[r2SCAN, with faces that a learned potential relaxed and DFT didn't] CrB-type LaGa (Cmcm): formation energy of a 5 nm particle, from slabs that a learned potential relaxed and DFT didn't = -0.467 eV per atom
[r2SCAN+rVV10] SrZrTeO6 (P312), (11-22) surface: surface energy = 1.13 J/m2